Calculated properties

At the HSE06-D3(BJ)//r²SCAN+rVV10 level, the reaction Hf* + 4 F* + HCl(g) → Hf vacancy + HfF3Cl(g) + HF(g) at a top Hf atom (originally bonded to 6 F) on HfF4 (amorphous) (1.39 nm² cell) (remark: r2SCAN+rVV10 missed its lab check on which materials etch; one site of one small amorphous model) shows an overall reaction energy, normalized per atom removed of 2.85 eV. At the RPBE//r²SCAN+rVV10 level, the reaction Ni* + 2 Cl* + dmpe(g) → Ni vacancy + NiCl2(dmpe)(g) (dmpe = 1,2-bis(dimethylphosphino)ethane) at a top Ni atom (originally bonded to 5 Cl) on NiCl2(10-14) (1.44 nm² cell) (remark: not checked against measurements; another spin state is close in energy) shows an overall reaction energy, normalized per atom removed of -1.10 eV. According to ωB97M-V//r²SCAN+rVV10, the reaction Hf* + 4 Cl* + pyridine(g) → Hf vacancy + HfCl4(py)(g) (py = pyridine) at a top Hf atom (originally bonded to 4 O and 3 Cl) on chlorinated (-111) facet of m-HfO2 carrying 9.2 Cl per square nanometre (1.31 nm² cell) (remark: not checked against measurements; includes the strain of a crowded layer; may include a rearrangement of the surface) has an overall reaction energy, normalized per atom removed of 0.70 eV. At the r²SCAN+rVV10 level, the etch reaction ScF3(s) + 3 HCl(g) → ScCl3(g) + 3 HF(g) of periodic bulk crystal of ScF3 in Pm-3m shows an overall reaction energy, normalized per atom removed of 4.16 eV. At the rev-vdW-DF2//r²SCAN+rVV10 level, the reaction Al* + 3 F* + HI(g) → Al vacancy + AlF2I(g) + HF(g) at a top Al atom (originally bonded to 5 F) on AlF3 (amorphous) (1.39 nm² cell) (remark: r2SCAN+rVV10 missed its lab check on which materials etch; one site of one small amorphous model) shows an overall reaction energy, normalized per atom removed of 4.03 eV. At the RPBE//r²SCAN+rVV10 level, the etch reaction 1/2 In2O3(s) + 3 Hhfac(g) → In(hfac)3(g) + 1.5 H2O(g) of periodic bulk crystal of In2O3 in Ia-3 (remark: only r2SCAN+rVV10 has a lab check's verdict) shows an overall reaction energy, normalized per atom removed of -0.42 eV. According to HSE06-D3(BJ)//r²SCAN+rVV10, the etch reaction LaF3(s) + H(Me2amd)(g) → LaF2(Me2amd)(g) + HF(g) (Me2amd = N,N'-dimethylacetamidinate) of periodic bulk crystal of LaF3 in P-3c1 (remark: only r2SCAN+rVV10 has a lab check's verdict) has an overall reaction energy, normalized per atom removed of 4.70 eV. According to r²SCAN+rVV10, the reaction Hf* + 4 F* + 3 Si(CH3)3(OCH3)(g) → Hf vacancy + HfF(OCH3)3(g) + 3 SiF(CH3)3(g) at a top Hf atom (originally bonded to already come out onto the surface, 6.3 Å from its site, and has 6 F) on fluorinated m-HfO2(-111) with 18.3 F/nm² (in a rebuilt form of the surface, 1.31 nm² cell) (remark: this method missed its lab check on which materials etch; the surface has many rebuilt forms, and lower ones may exist; the surface is metastable, as it has a lower form) has an overall reaction energy, normalized per atom removed of 2.53 eV. According to HSE06-D3(BJ)//r²SCAN+rVV10, the reaction Al* + 3 F* + 2 Sn(acac)2(g) → Al vacancy + AlF(acac)2(g) + 2 SnF(acac)(g) at a top Al atom (originally bonded to 2 O and 2 F) on amorphous Al2O3 with 7.2 F per nm² (1.11 nm² cell) (remark: r2SCAN+rVV10 missed its lab check on which materials etch; one patch of a glass that a learned potential made; the surface is metastable, as it has a lower form) has an overall reaction energy, normalized per atom removed of 1.66 eV. According to ωB97M-V//r²SCAN+rVV10, the reaction Ga* + 3 F* + 3 CH4(g) → Ga vacancy + Ga(CH3)3(g) + 3 HF(g) at a top Ga atom (originally bonded to 3 F and 2 O) on fluorinated β-Ga2O3(010) with 11.6 F/nm² (1.37 nm² cell) (remark: r2SCAN+rVV10 missed its lab check on which materials etch; the surface is metastable, as it has a lower form) has an overall reaction energy, normalized per atom removed of 7.71 eV. According to RPBE//r²SCAN+rVV10, the reaction Hf* + 4 F* + 3 Si(CH3)3(OCH3)(g) → Hf vacancy + HfF(OCH3)3(g) + 3 SiF(CH3)3(g) at a top Hf atom (originally bonded to 6 F) on (100) HfF4 (1.52 nm² cell) (remark: r2SCAN+rVV10 missed its lab check on which materials etch) has an overall reaction energy, normalized per atom removed of 0.44 eV. According to RPBE//r²SCAN+rVV10, the reaction Ga* + 3 F* + 3 HCl(g) → Ga vacancy + GaCl3(g) + 3 HF(g) at a top Ga atom (originally bonded to 5 F) on GaF3(01-12) at its fivefold site (2.01 nm² cell) (remark: r2SCAN+rVV10 missed its lab check on which materials etch) has an overall reaction energy, normalized per atom removed of 1.20 eV.